Computed values

[r2SCAN] C20H16Br4FeS8Se8 (P-1): net magnetic moment = 0.08 μB per atom
[PBEsol+D3(BJ)] CaCu2Ga (R-3m), lattice fixed to that of CaCu2Al: density of states within about 0.2 eV of the Fermi level = 0.415 states/eV per atom, mean Fermi velocity = 7.384 10⁵ m/s
[r2SCAN] Ag8In3Sn (R3m), +3% uniaxial strain along [0001], other dimensions held: mean distance to the nearest neighbour = 2.936 Å, shortest distance from In to its first shell of neighbours = 3.227 Å, longest distance from In to its first shell of neighbours = 3.490 Å
[PET-OMat-S (machine-learned potential)] Mn3NiAl4 (Fmmm): shear modulus (Hill average) = 66.71 GPa, Young's modulus (Hill average) = 168.1 GPa, highest zone-centre vibration of the computed cell = 375.8 cm⁻¹, Poisson's ratio (Hill average) = 0.260, longitudinal speed of sound in a polycrystal = 6.160 km/s, transverse speed of sound in a polycrystal = 3.510 km/s
[PET-OMat-S (machine-learned potential)] Cu2InGaTe4 (Amm2): energy relative to the I-42m order = 7.394 meV/atom
[r2SCAN] WV3O8 (Cmmm), -1% biaxial strain in the (001) plane: density of states within about 0.4 eV of the Fermi level = 0.355 states/eV per atom, spin polarisation near the Fermi level = 98.68 %, largest spin moment on one atom = 1.695 μB, energy relative to the unstrained cell = 3.093 meV/atom, mean in-plane stress, positive in tension = -4.372 GPa
[LDA] Sc3Ga2N5 (I-4m2), -3.6% biaxial strain parallel to (001), zero out-of-plane strain: theoretical smallest direct gap = 1.798 eV
[PBEsol] In5AuSb6 (C222): density of states within about 0.4 eV of the Fermi level = 0.378 states/eV per atom
[MACE-MPA-0 (machine-learned potential)] Cu6Fe2SnS8 (P-4m2) (remark: not the ground state): formation energy = -0.33 eV per atom
[PBEsol] AlGa4NP4 (R3m), -4.5% biaxial strain parallel to (0001), zero out-of-plane strain: theoretical band gap = 0.00 eV
[revTPSS] Sr2RuS4 (I4/mmm), under 4 GPa pressure: density of states within about 0.2 eV of the Fermi level = 0.639 states/eV per atom
[PBEsol] Ca2BiGaS5 (Cmc21), at 6 GPa: volume = 20.0 Å³ per atom